Simulation summary

Q: What does HISS+SOC give for Na$_{2}$UO$_{4}$ in #139?
A: The calculated VBM–CBM gap is 4.30 eV.

Task: estimate the HSE06 result for LiScPtSi in #216 ((001) plane strained biaxially by +2%).
Answer: calculated VBM–CBM gap 1.52 eV

Q: What does HSE06 give for CsRb$_{2}$Ir$_{3}$Se$_{6}$ in #8 (at the lattice parameters of CsRb$_{2}$Ir$_{3}$S$_{6}$)?
A: The calculated VBM–CBM gap is 2.06 eV.

Q: What does AM05 give for TaNb2Cr2Mo in Cmmm (+2.4% biaxial strain in the (010) plane, other dimensions held)?
A: The calculated VBM–CBM gap is 0.00 eV.